DFT results

trigonal Ba₃Sc₂TaO₉ [P3̄m1]; HSE06 hybrid DFT; density of states within about 0.4 eV of the Fermi energy 0.438 states/eV per atom
tetragonal Fe₂MnSnN [P4/mmm], Ga incorporated on the Sn sublattice (Ga_Sn), 25% Ga substitution; GGA-PBEsol (remark: doubtful: the cells may be in different spin or electronic states, so their differences needn't come from the stated change); density of states within about 0.4 eV of the Fermi energy 1.046 states/eV per atom; electron spin polarization in an energy window around EF -25.26 %
monoclinic Hf₆Zr₂C₃N₅ [Cm], neutral N vacancy defect (Vac_N) (site 1 of 5), simulation box of 48 atoms; GGA-PBEsol; density of states within about 0.4 eV of the Fermi energy 0.255 states/eV per atom
Ag4TeS5 [I4/m]; BEEF-vdW; density of states within about 0.4 eV of the Fermi energy 0.481 states/eV per atom
tetragonal NbIn [I4/mmm], neutral N at an interstitial site (Nᵢ), simulation box of 24 atoms; mBEEF; density of states within about 0.4 eV of the Fermi energy 0.556 states/eV per atom
orthorhombic Ba₃SrCa₂Mg₂ [Immm]; GGA-PBEsol; density of states within about 0.4 eV of the Fermi energy 1.226 states/eV per atom; energy of mixing ΔE_mix (reference states: Ba₃Sr₃Mg₂ and Ba₃Ca₃Mg₂, both in space group Immm) -1.606 meV per atom
orthorhombic In₄GaTe₄Se [Imm2], neutral Te vacancy defect (Vac_Te) (site 1 of 4), simulation box of 30 atoms; GGA-PBEsol; density of states within about 0.4 eV of the Fermi energy 0.397 states/eV per atom
orthorhombic TiNbW₂N₄ [Amm2]; GGA-PBEsol; density of states within about 0.4 eV of the Fermi energy 0.276 states/eV per atom